Computed values

compound  case  method  remark  formation energy (E_F = E_g/2) [eV]
chromatite (calcium chromate(VI))  Li on the Ca site (Li_{Ca}), growth conditions most conducive to defect formation  r2SCAN with HSE06 band edges  further charges may be stable  2.06